Q: What does r2SCAN+SOC give for Ga4AsBi3 (P-43m)?
A: The average DOS within approximately ±0.4 eV of the Fermi level is 0.091 states/eV per atom.

Task: estimate the r²SCAN result for Ni-site Ag (Ag_Ni) in Ge1 Ni2 Sr1 (P63/mmc) (on 1 of 16 sublattice sites).
Answer: average DOS within approximately ±0.4 eV of the Fermi level 0.564 states/eV per atom

Task: estimate the SOGGA11 result for a neutral Pt-site vacancy (V_Pt) in Ni4 Pt1 (I4/m) (30-atom supercell).
Answer: average DOS within approximately ±0.4 eV of the Fermi level 1.633 states/eV per atom, spin polarisation of the electronic states near the Fermi level -51.98 %, total spin moment per cell 16.83 Bohr magnetons and maximum atom-resolved spin moment 0.708 Bohr magnetons

Task: estimate the r²SCAN result for Si-site Sb (Sb_Si) (4-fold site) in Co1 Mo2 Ni1 Si2 (R3m) (on 1 of 8 sublattice sites).
Answer: average DOS within approximately ±0.4 eV of the Fermi level 0.903 states/eV per atom